Simulation summary

According to DFT (r2SCAN), a neutral Sb interstitial in Gd5Sb3 (space group P63/mcm) (32-atom cell, Gd-rich) has a ΔEf of 0.93 eV.